Simulation summary

two-Si-coordinated N dangling bond near the interface of nitrogen-incorporated SiO₂ on Si₀.₇₅Ge₀.₂₅(110) strained to match Si, 0.3 Å into the amorphous SiO2 from interface 2, total charge 0, reaction: N-H → bare N + H on a nearby anion by HISS (remark: one path at one site in one model; not checked against measurements) -> Ea (forward) 2.51 eV, reverse activation energy 0.06 eV, total-energy change from initial to final state 2.45 eV
vacant O site near the interface of SiO₂ on 4H-SiC (0001) and (000-1), 5.2 Å into the amorphous SiO2 from interface 1, the Si face, (0001), of 4H-SiC against SiO2, total charge +1, reaction: Si-H-Si → Si-Si + H on a nearby anion by HSE06 (remark: one path at one site in one model; not checked against measurements) -> Ea (forward) 2.44 eV
a Ge dangling bond (backed by two Ge and one O) near the interface of GeO2 on Ge(001), 0.9 Å into the Ge from interface 1, total charge 0, reaction: Ge• + NH3 → Ge-NH2 + H by r2SCAN (remark: one path at one site in one model; the bonds that change differ from those named; the released atom ends up bonded, not free; not checked against measurements) -> Ea (forward) 1.60 eV, reverse activation energy 0.17 eV, total-energy change from initial to final state 1.42 eV
•N=Si2 center near the Si₃N₄ interface with polar Al₀.₂₅Ga₀.₇₅N surfaces, 2.7 Å into the amorphous Si3N4 from interface 1, the metal face, (0001), of Al0.25Ga0.75N against Si3N4, total charge +1, reaction: among the atoms of N-H + H on an anion, a step that breaks Al-H, N-H and N-H and forms H-H and N-H by HSE06 (remark: one path at one site in one model; a more direct path may be much lower; not checked against measurements) -> Ea (forward) 2.40 eV, reverse activation energy 2.28 eV
near-interface Si dangling bond with one Ge and two Si back-bonds at SiO₂-covered Si₀.₅Ge₀.₅(001) strained to Si, 0.8 Å into the Si0.5Ge0.5 from interface 2, total charge 0, reaction: Si-H + NH3 → Si-NH2 + H2 by HSE06 (remark: one path at one site in one model; may include a change elsewhere in the stack; not checked against measurements) -> Ea (forward) 0.89 eV, reverse activation energy 0.90 eV, total-energy change from initial to final state -0.01 eV
a Si dangling bond (backed by three Si) near the interface of HfSiO4 on Si(001), 0.5 Å into the Si from interface 2, the lower (001) face of Si against HfSiO4, total charge 0, reaction: Si-F + H2O → Si-OH + HF by HSE06 (remark: one path at one site in one model; an end point may not be fully relaxed; not checked against measurements) -> Ea (forward) 0.57 eV, reverse activation energy 0.64 eV, total-energy change from initial to final state -0.07 eV
a regular Al-O bond near the interface of Al2O3 on As-terminated In0.5Ga0.5As(001), 1.0 Å into the amorphous Al2O3 from interface 1, the upper As-terminated (001) face of In0.5Ga0.5As against Al2O3, total charge 0, reaction: Al-O + HCl → Al-Cl + H-O by r2SCAN (remark: one path at one site in one model; the bonds that change differ from those named; an end point may not be fully relaxed; more than one step, with one saddle converged; the path dips below its start; not checked against measurements) -> Ea (forward) 1.24 eV